## Ag(111)/ML MoSi2N4 contact
r2SCAN+rVV10 with HSE06 band edges results
remark: this method failed a lab check: a barrier's change between two contacts, against spectra
n-SBH: 0.0878 eV
p-SBH: 2.29 eV

## B2 ErMg(110) contact on cubic LaAlO3(110)
r2SCAN+rVV10 with HSE06 band edges results
remark: this method failed a lab check: a barrier's change between two metals on one substrate; 4f levels left out
n-SBH: 0.323 eV
p-SBH: 4.55 eV

## tetragonal Ti5Si4(001) contact on cubic ErAuSn(100)
r2SCAN+rVV10 with HSE06 band edges results
remark: this method failed a lab check: a barrier's change between two metals on one substrate; 4f levels left out
n-SBH: 0.250 eV
p-SBH: -0.223 eV

## fcc Al(111) contact on scheelite-type CaZnF4(112)
r2SCAN+rVV10 with HSE06 band edges results
remark: this method failed a lab check: a barrier's change between two metals on one substrate
n-SBH: 1.41 eV
p-SBH: 6.41 eV